Na3Ca3AsSb2 (P-62m, No. 189) | PET-OMat-S (machine-learned potential) | energy of formation -0.80 eV per atom
V3W5 (Im-3m, No. 229) | HSE06 | energy of formation -0.09 eV per atom
FePtNi2 (P4/mmm, No. 123) | LDA | energy of formation -0.11 eV per atom
LiIrS2 (R-3m, No. 166) | PBEsol | energy of formation -0.74 eV per atom
Li2BaTe2 (I4/mmm) | r2SCAN | energy of formation -1.54 eV per atom
CaCd2Ga2N4 (Cm, No. 8) | r2SCAN+SOC | energy of formation -0.26 eV per atom
NaMgBN2 (I-4m2, No. 119) | PBEsol | energy of formation -0.68 eV per atom
LiSc2BiO6 (R3, No. 146) | PBEsol | energy of formation -2.40 eV per atom